Simulation summary

Calculations on Hf2N2O (space group P-1) with DFT-LDA (remark: doubtful: it includes the strain energy of another functional's geometry) yield a ΔE relative to the P2/c configuration of 12.49 meV per atom.